Calculated properties

ωB97M-V//ωB97X-D3(BJ) run on gaseous AsMe2(SiMe3), name: dimethyl(trimethylsilyl)arsine finished: change in the cation's energy on relaxing from the neutral's geometry = -0.69 eV
ωB97M-V//ωB97X-D3(BJ) run on gaseous CrO2(OH)(OtBu), name: (tert-butoxo)(hydroxo)dioxochromium (remark: the ion is at best metastable) finished: change in the cation's energy on relaxing from the neutral's geometry = -0.75 eV
ωB97M-V//ωB97X-D3(BJ) run on gaseous Cu(nacnac)(PF3), name: (N,N'-dimethyl-2,4-pentanediiminato)(trifluorophosphine)copper finished: change in the cation's energy on relaxing from the neutral's geometry = -0.15 eV
ωB97M-V//ωB97X-D3(BJ) run on gaseous Hf(NHMe)(NMe2)3, name: tris(dimethylamido)(methylamido)hafnium finished: change in the cation's energy on relaxing from the neutral's geometry = -0.61 eV
ωB97M-V//ωB97X-D3(BJ) run on gaseous Zr(NHtBu)(OMe)3, name: (tert-butylamido)trimethoxozirconium finished: change in the cation's energy on relaxing from the neutral's geometry = -0.66 eV
ωB97M-V//ωB97X-D3(BJ) run on gaseous Y(OEt)3, name: triethoxoyttrium finished: change in the cation's energy on relaxing from the neutral's geometry = -0.72 eV, change in the anion's energy on relaxing from the neutral's geometry = -0.19 eV
ωB97M-V//ωB97X-D3(BJ) run on gaseous CoF(iPr-amd), name: (N,N'-diisopropylacetamidinato)fluorocobalt (remark: a ground state's spin is unsure; not a one-electron transition, so may not be a spectrum's first strong band) finished: change in the cation's energy on relaxing from the neutral's geometry = -0.13 eV
ωB97M-V//ωB97X-D3(BJ) run on gaseous Te(NH2)(NHtBu), name: amido(tert-butylamido)tellurium (remark: the ion is at best metastable) finished: change in the cation's energy on relaxing from the neutral's geometry = -0.74 eV
ωB97M-V//ωB97X-D3(BJ) run on gaseous Mo(CO)5(thf), name: pentacarbonyl(tetrahydrofuran)molybdenum finished: change in the cation's energy on relaxing from the neutral's geometry = -0.38 eV, change in the anion's energy on relaxing from the neutral's geometry (the anion is in loosely held pieces) = -0.70 eV
ωB97M-V//ωB97X-D3(BJ) run on gaseous CoCp(chd), name: (1,3-cyclohexadiene)(cyclopentadienyl)cobalt finished: change in the cation's energy on relaxing from the neutral's geometry = -0.45 eV